Calculated properties

tetragonal HfO₆SnTi (P4₂nm) by r²SCAN → mean phonon frequency (Hf) 148 cm-1, mean phonon frequency (Ti) 295 cm-1, mean phonon frequency (Sn) 208 cm-1, mean phonon frequency (O) 446 cm-1
orthorhombic CsHgLiS₂ (Cmme) by r²SCAN+rVV10 → mean phonon frequency (Cs) 53 cm-1, mean phonon frequency (Li) 311 cm-1, mean phonon frequency (Hg) 78 cm-1, mean phonon frequency (S) 204 cm-1
monoclinic NaCl·2H₂O (P2₁/c) by r²SCAN+rVV10 → mean phonon frequency (Na) 186 cm-1, mean phonon frequency (O) 359 cm-1, mean phonon frequency (H) 1651 cm-1, mean phonon frequency (Cl) 130 cm-1
tetragonal Al₂BaS₄ (I422) by r²SCAN+rVV10 → mean phonon frequency (Ba) 82 cm-1, mean phonon frequency (Al) 337 cm-1, mean phonon frequency (S) 245 cm-1
cubic ordered InAs₀.₇₅P₀.₂₅ (P-43m) by r²SCAN+rVV10 → mean phonon frequency (In) 121 cm-1, mean phonon frequency (As) 175 cm-1, mean phonon frequency (P) 282 cm-1
triclinic F₆PdY (P-1) by r²SCAN → mean phonon frequency (Y) 180 cm-1, mean phonon frequency (Pd) 228 cm-1, mean phonon frequency (F) 273 cm-1
trigonal MnO₆TeZn (P-31c) by r²SCAN+U → mean phonon frequency (Zn) 140 cm-1, mean phonon frequency (Mn) 356 cm-1, mean phonon frequency (Te) 252 cm-1, mean phonon frequency (O) 486 cm-1
rhombohedral B₂MnO₆Zr (R-3) by r²SCAN+U → mean phonon frequency (Mn) 178 cm-1, mean phonon frequency (Zr) 211 cm-1, mean phonon frequency (B) 890 cm-1, mean phonon frequency (O) 498 cm-1
SrPS4 (P-1) by r²SCAN+rVV10 → mean phonon frequency (Sr) 95 cm-1, mean phonon frequency (P) 410 cm-1, mean phonon frequency (S) 239 cm-1
CsYbS2 (R-3m) by r²SCAN+rVV10 → mean phonon frequency (Cs) 65 cm-1, mean phonon frequency (Yb) 101 cm-1, mean phonon frequency (S) 212 cm-1
orthorhombic O₄PdY₂ (Pbca) by r²SCAN → mean phonon frequency (Y) 193 cm-1, mean phonon frequency (Pd) 182 cm-1, mean phonon frequency (O) 423 cm-1
monoclinic BaLa₂O₇Ru (P2₁/c) by r²SCAN → mean phonon frequency (Ba) 97 cm-1, mean phonon frequency (La) 127 cm-1, mean phonon frequency (Ru) 263 cm-1, mean phonon frequency (O) 367 cm-1